First-principles data

At the HSEsol level, trigonal SnHfTe4 (No. 164) shows a calculated band-gap energy of 0.00 eV. At the r²SCAN+rVV10 level, L11 NiCu (at 4 GPa) shows a calculated band-gap energy of 0.00 eV.